Simulation summary

When the reaction Rh(C2H4)2(Cp)* + O* → Rh(cyclo[CCHCHCHCH])(C2H4)2* + OH* on Rh(100) is calculated with r²SCAN+rVV10//rev-vdW-DF2 (remark: this method puts whole depositions too far uphill; an adsorbate's ring lies on the surface, and has nearly left its metal), the energy of reaction with all species adsorbed separately is -0.59 eV.